1. ScCrN2 (R-3m), (10-11) surface, ending in half a plane of N over half a plane of Cr, half a plane of N and Sc, from the bulk band edges: HSE06 electron affinity 3.01 eV
2. Y5Si4 (Pnma), dilute P solute: r²SCAN (remark: it replaces Si; with a chemical potential of -1.37 eV for the replaced atom) enthalpy of solution from the pure element -2.64 eV
3. bixbyite indium sesquioxide (#206), Si_{In}-Oᵢ complex: r²SCAN transition level ε(3+/2+) measured from the VBM -0.64 eV, transition level ε(2+/+) measured from the VBM 0.01 eV, transition level ε(+/-) measured from the VBM 1.46 eV
4. ZnBeGe₂N₄ (#82), Li_{Zn} center: r2SCAN with HSE06 band edges (remark: further charges may be stable) zero-phonon line (ZPL) for electron capture at q = 0 3.20 eV, lattice relaxation energy for electron capture by the 0 charge state 0.56 eV, mean phonon energy ħω for electron capture at q = 0 69 meV, lower-bound Huang-Rhys factor for capture of an electron by the defect with charge 0 8.1, classical barrier for nonradiative electron capture in the 0 charge state 3.10 eV, PL peak position for radiative electron capture by the 0 charge state 2.64 eV